First-principles data

crystal; case; functional; remark; result
5-layer stack of MoS2 in AbA CaC AbA BcB CbC stacking; sites lettered from the bottom, anions in capitals; HSE06 on r²SCAN+rVV10 geometries; not checked against measurements; calculated band gap 1.48 eV
AlN in the flat-layer P6_3/mmc-type hexagonal structure (planarity imposed), 8.33% of cation sites occupied by Gd; clamped to the wurtzite phase's (0001) plane at -2% biaxial strain, one quasi-random Al44Gd4N48 cell; r²SCAN+rVV10; "the same calculation in HSE06 missed its lab check; 4f levels left out"; calculated band gap (counting any defect levels) 3.12 eV
anatase-type TiO2 containing 1 oxygen vacancy and 1 Ti-site Sr for every 16 formula units; lowest arrangement found, stress-free, space group Pm; HSE06 on r²SCAN+rVV10 geometries; not checked against measurements; calculated band gap 3.52 eV
Al-doped rutile TiO2 with 2 Al replacing Ti and 1 O vacancy per 8 formula units; lowest arrangement found, (101) film at +1% biaxial strain, space group P1; DD-PBE0 on r²SCAN+rVV10 geometries; not checked against measurements; calculated band gap 3.78 eV
Mg/Ta co-substituted wurtzite AlN with cation-site fractions of 25% Mg and 12.5% Ta; (0001) film at -2% biaxial strain, one quasi-random Al30Mg12Ta6N48 cell, uniform polarization reversal through the layered hexagonal structure; HSE06 on r²SCAN+rVV10 geometries; -; calculated band gap (at the transition state) 1.62 eV
5-layer stack of WS2 in AbA BcB CbC BcB CaC stacking; sites lettered from the bottom, anions in capitals; rev-vdW-DF2 with spin-orbit coupling; not checked against measurements; calculated band gap 0.99 eV
monoclinic HfO2, space group P21/c, doped with beryllium (3.12% of cation sites) and containing 1.56% compensating oxygen vacancies; clamped to the polar phase's (001) plane at +2% biaxial strain, in its own lowest orientation, one quasi-random Hf31BeO63 cell; HSE06 on r²SCAN+rVV10 geometries; not checked against measurements; calculated band gap (counting any defect levels) 5.41 eV
three-layer MoS2/WS2/MoS2 van der Waals heterostructure with the bottom-to-top stacking sequence AbA CaC AbA; sites lettered from the bottom, anions in capitals, strained to a common lattice; HSE06 on r²SCAN+rVV10 geometries; not checked against measurements; calculated band gap 1.50 eV
tetragonal (P42/nmc) phase of HfO2 doped with Al on 6.25% of cation sites, with 1.56% of the O sites vacant for charge compensation; clamped to the polar phase's (111) plane at +2% biaxial strain, in its own lowest orientation, one quasi-random Hf30Al2O63 cell; HSE06 on r²SCAN+rVV10 geometries; "not checked against measurements; the tetragonal cell is distorted, and is tetragonal only on average"; calculated band gap (counting any defect levels) 5.90 eV
layered hexagonal (held flat) Al0.83Sc0.17N with Ga on 8.33% of the cation sites; stress-free, one quasi-random Al36Sc8Ga4N48 cell; r²SCAN+rVV10; the same calculation in HSE06 missed its lab check; calculated band gap (counting any defect levels) 2.62 eV
Ruddlesden-Popper phase Ca2HfO4; (001) film at -2% biaxial strain, space group Pbca; DFT (PBEsol); not checked against measurements; calculated band gap 4.48 eV
HfO2 (Pca2₁) doped with Ce at 6.25% of the cation sublattice; (001) film at +1% biaxial strain, one quasi-random Hf30Ce2O64 cell; HSE06 on r²SCAN+rVV10 geometries; not checked against measurements; calculated band gap (counting any defect levels) 3.94 eV
B-doped wurtzite Al0.75Sc0.25N with B on 12.5% of cation sites; stress-free, one quasi-random Al30Sc12B6N48 cell, lowest unconstrained path found for polarization reversal in 48 formula units; HSE06 on r²SCAN+rVV10 geometries; -; calculated band gap (at the transition state) 3.43 eV
layered hexagonal (held flat) AlN with compensating vacancies on 4.17% of the cation sites and compensating vacancies on 4.17% of the N sites; stress-free, Al46N46 cell; HSE06 on r²SCAN+rVV10 geometries; this method missed its lab check; calculated band gap (counting any defect levels) 2.77 eV
Gd-doped wurtzite AlN with Gd on 16.7% of cation sites; (0001) film at +3% biaxial strain, one quasi-random Al40Gd8N48 cell; DFT-LDA; "the same calculation in HSE06 missed its lab check; 4f levels left out"; calculated band gap (counting any defect levels) 3.02 eV
HfO2 in space group Pca2₁ (No. 29); (111) film at -3% biaxial strain; HSE06 on r²SCAN+rVV10 geometries; not checked against measurements; calculated band gap 6.10 eV
antipolar orthorhombic (Pbca) ZrO2 with Ce on 3.12% of the cation sites; stress-free, one quasi-random Zr31CeO64 cell; HSE06 on r²SCAN+rVV10 geometries; not checked against measurements; calculated band gap (counting any defect levels) 4.15 eV
(100) 180° DW in polar Pca21-phase ZrO2; with the tetragonal pattern kept and the polar layers shifted by half a cell, at +1% biaxial strain across the polar axis; r²SCAN+rVV10; not checked against measurements; "calculated band gap (of a single domain, on the supercell's k-mesh) 4.40 eV; calculated band gap (with the walls, on the supercell's k-mesh) 4.39 eV; VBM shift relative to a single domain -0.02 eV; CBO relative to a single domain -0.02 eV"
Pca2₁ HfO2 with an uncompensated oxygen-vacancy concentration of 6.25% of the O sublattice; stress-free, Hf32O60 cell, lowest unconstrained path found for polarization reversal in 32 formula units; HSE06 on r²SCAN+rVV10 geometries; -; calculated band gap (at the transition state) 1.79 eV
zinc blende GaN co-doped with 8.33% Zn and 8.33% Si on the cation sites; stress-free, one quasi-random Ga40Zn4Si4N48 cell; HSE06 on r²SCAN+rVV10 geometries; this method missed its lab check; calculated band gap (counting any defect levels) 2.68 eV
Sn-doped monoclinic ZrO2 (P21/c) with 12.5% of cation sites substituted; stress-free, one quasi-random Zr28Sn4O64 cell; HSE06 hybrid DFT; not checked against measurements; calculated band gap (counting any defect levels) 5.13 eV
wurtzite Al0.75Sc0.25N with Lu on 12.5% of the cation sites; stress-free, one quasi-random Al30Sc12Lu6N48 cell, uniform polarization reversal through the layered hexagonal structure; HSE06 on r²SCAN+rVV10 geometries; -; calculated band gap (at the transition state) 2.80 eV
Sc-doped rutile TiO2 with 2 Sc replacing Ti and 1 O vacancy per 8 formula units; lowest arrangement found, (101) film clamped to the lattice of SnO2, space group P1; DD-PBE0 on r²SCAN+rVV10 geometries; not checked against measurements; calculated band gap 3.92 eV
Ga0.75Sc0.25N in the flat-layer P6_3/mmc-type hexagonal structure (planarity imposed), 16.7% of cation sites occupied by La; stress-free, one quasi-random Ga28Sc12La8N48 cell; HSE06 on r²SCAN+rVV10 geometries; this method missed its lab check; calculated band gap (counting any defect levels) 2.21 eV
HfO2 + 12.5 at.% Lu + 12.5 at.% Nb (cation basis), orthorhombic Pbca, antipolar; stress-free, one quasi-random Hf24Lu4Nb4O64 cell; r2SCAN meta-GGA; not checked against measurements; calculated band gap (counting any defect levels) 3.27 eV
polar orthorhombic (Pca21) HfO2 with Ti on 6.25% of the cation sites; (001) film at 0% biaxial strain, one quasi-random Hf30Ti2O64 cell; DFT-LDA; not checked against measurements; calculated band gap (counting any defect levels) 3.02 eV
wurtzite-type ZnO; (0001) film at +3% biaxial strain; G0W0@r²SCAN on r²SCAN+rVV10 geometries; "the same calculation in HSE06 missed its lab check; an electronic state is unsure"; calculated band gap 3.07 eV
MoSSe/MoSe2 heterobilayer with AbA CbC stacking (top layer Se-Mo-S from the bottom up); sites lettered from the bottom, anions in capitals, strained to a common lattice; HSE06 on r²SCAN+rVV10 geometries; not checked against measurements; calculated band gap 1.73 eV
wurtzite Al0.67Sc0.33N with Mg on 8.33% of the cation sites and O on 8.33% of the anion sites; stress-free, one quasi-random Al28Sc16Mg4N44O4 cell; DFT-LDA; the same calculation in HSE06 missed its lab check; calculated band gap (counting any defect levels) 2.84 eV
monoclinic (P21/c) HfO2 with La on 6.25% of the cation sites and compensating vacancies on 1.56% of the O sites; clamped to the polar phase's (001) plane at +3% biaxial strain, in its own lowest orientation, one quasi-random Hf30La2O63 cell; HSE06 on r²SCAN+rVV10 geometries; not checked against measurements; calculated band gap (counting any defect levels) 5.12 eV
monoclinic ZrO2, space group P21/c, doped with aluminum (6.25% of cation sites) and containing 1.56% compensating oxygen vacancies; clamped to the polar phase's (001) plane at 0% biaxial strain, in its own lowest orientation, one quasi-random Zr30Al2O63 cell; DFT-LDA; not checked against measurements; calculated band gap (counting any defect levels) 3.57 eV
Ba-alloyed SrTiO3 perovskite with 5 Ba on the Sr sublattice per 8 formula units; one quasi-random cell, stress-free, space group Cm; HSE06 on r²SCAN+rVV10 geometries; not checked against measurements; calculated band gap 3.69 eV